Simulation summary

Q: What does AM05 give for cubic perovskite CsCaBr3 (Pm-3m) (uniaxial strain ε = +1% along [001])?
A: The E_strained − E_unstrained is 0.425 meV atom⁻¹ and the axial stress under uniaxial loading (tensile positive) is 0.379 GPa.

Q: What does DFT-PBEsol give for Ba3SrNb2O9 (P-3m1) (-4.5% (10-10) biaxial strain)?
A: The E_strained − E_unstrained is 33.13 meV atom⁻¹ and the half-trace of the in-plane stress tensor (compression negative) is -7.535 GPa.

Task: estimate the DFT (LDA) result for baddeleyite TiO2 (+4.5% [100]/[010] shear strain).
Answer: E_strained − E_unstrained 9.002 meV atom⁻¹ and stress in shear 6.884 GPa

Task: estimate the SevenNet-0+D3(BJ) (machine-learned potential) result for GaAl2BP4 (P3m1) (+1% (0001) biaxial strain).
Answer: E_strained − E_unstrained 1.818 meV atom⁻¹ and half-trace of the in-plane stress tensor (compression negative) 1.625 GPa

Task: estimate the HSEsol result for In4NP3 (R3m) (+1% (0001) biaxial strain).
Answer: E_strained − E_unstrained 2.207 meV atom⁻¹ and half-trace of the in-plane stress tensor (compression negative) 1.552 GPa

Task: estimate the rVV10 result for Zr3Ti3Te4 (Amm2) (uniaxial strain ε = +2% along [100]).
Answer: E_strained − E_unstrained 4.567 meV atom⁻¹ and axial stress under uniaxial loading (tensile positive) 2.947 GPa

Q: What does rigid-ion Morse (force field) give for Sr2GeO4 (I4/mmm) (-1% (001) biaxial strain)?
A: The E_strained − E_unstrained is 1.729 meV atom⁻¹ and the half-trace of the in-plane stress tensor (compression negative) is -2.172 GPa.

Q: What does DFT (LDA) give for stibnite Sb2S3 (uniaxial strain ε = +2% along [001])?
A: The E_strained − E_unstrained is 1.501 meV atom⁻¹ and the axial stress under uniaxial loading (tensile positive) is 1.012 GPa.

Q: What does GFN1-xTB (tight binding) give for Al3P2As (Imm2) (+0.8% (001) biaxial strain)?
A: The E_strained − E_unstrained is 0.802 meV atom⁻¹ and the half-trace of the in-plane stress tensor (compression negative) is 0.744 GPa.

Task: estimate the DFT-PBEsol result for SnHgS2 (P3m1) (+1.5% uniaxial strain along [11-20]) (remark: doubtful: it relaxed to a cell whose proportions differ from the given one's by over 8%).
Answer: E_strained − E_unstrained 1.240 meV atom⁻¹ and axial stress under uniaxial loading (tensile positive) 0.986 GPa

Q: What does r2SCAN+rVV10 give for FrBiBr6 (R-3) (+1.5% (11-20) biaxial strain)?
A: The E_strained − E_unstrained is 1.326 meV atom⁻¹ and the half-trace of the in-plane stress tensor (compression negative) is 0.380 GPa.

Task: estimate the DFT-r2SCAN result for cubic diamond (C) (uniaxial strain ε = -1.5% along [110]).
Answer: E_strained − E_unstrained 5.041 meV atom⁻¹ and axial stress under uniaxial loading (tensile positive) -18.70 GPa

Q: What does DFT-r2SCAN give for chalcopyrite CuInSe2 (+0.8% (110) biaxial strain)?
A: The E_strained − E_unstrained is 1.023 meV atom⁻¹ and the half-trace of the in-plane stress tensor (compression negative) is 0.826 GPa.

Q: What does PET-OMat-S (machine-learned potential) give for InGaZnO4 (R3m) (+2% biaxial strain in the (0001) plane)?
A: The E_strained − E_unstrained is 6.875 meV atom⁻¹ and the half-trace of the in-plane stress tensor (compression negative) is 4.354 GPa.

Task: estimate the DFT-HSE06 result for L12 Mn3Ge (Pm-3m) (+1% biaxial strain in the (001) plane) (remark: doubtful).
Answer: E_strained − E_unstrained 1.287 meV atom⁻¹ and half-trace of the in-plane stress tensor (compression negative) 1.166 GPa

Q: What does DFT-PBEsol give for MgCd2ZnSO3 (Pm) (uniaxial strain ε = -0.8% along [010])?
A: The E_strained − E_unstrained is 0.254 meV atom⁻¹ and the axial stress under uniaxial loading (tensile positive) is -0.650 GPa.

Q: What does rVV10 give for Au4H4SeS3 (Cm) (-1.6% (100) biaxial strain)?
A: The E_strained − E_unstrained is 0.580 meV atom⁻¹ and the half-trace of the in-plane stress tensor (compression negative) is -0.301 GPa.

Q: What does MS-PBEl give for Si5C3 (I-42m) (+3% strain along the [001] axis, no transverse cell relaxation)?
A: The E_strained − E_unstrained is 10.01 meV atom⁻¹ and the axial stress under uniaxial loading (tensile positive) is 8.539 GPa.

Task: estimate the DFT-PBEsol result for RbLiZnS2 (C2/c) (+4.5% (100) biaxial strain).
Answer: E_strained − E_unstrained 15.21 meV atom⁻¹ and half-trace of the in-plane stress tensor (compression negative) 2.380 GPa

Q: What does PET-OMat-S (machine-learned potential) give for Zr5TiSn2 (I4/mmm) (+1.5% shear strain between [001] and [110])?
A: The E_strained − E_unstrained is 0.910 meV atom⁻¹ and the stress in shear is 0.883 GPa.

Task: estimate the DFT-PBEsol result for Ba2HgO2Br2 (C2/m) (uniaxial strain ε = +1.2% along [001]).
Answer: E_strained − E_unstrained 0.469 meV atom⁻¹ and axial stress under uniaxial loading (tensile positive) 0.488 GPa

Q: What does PET-OMat-S (machine-learned potential) give for MnPtCu2 (I4/mmm) (uniaxial strain ε = +4.5% along [110])?
A: The E_strained − E_unstrained is 11.69 meV atom⁻¹ and the axial stress under uniaxial loading (tensile positive) is 5.705 GPa.

Q: What does DFT-PBEsol give for CaZr2TeO8 (Cmmm) (+3% biaxial strain in the (001) plane, other dimensions held)?
A: The E_strained − E_unstrained is 25.40 meV atom⁻¹ and the half-trace of the in-plane stress tensor (compression negative) is 9.894 GPa.

Q: What does EAM (force field) give for Ti8Mo2NiPt (I4/mmm) (biaxially strained by +1.5% in the (100) plane, cell otherwise fixed)?
A: The E_strained − E_unstrained is 7.016 meV atom⁻¹ and the half-trace of the in-plane stress tensor (compression negative) is 4.371 GPa.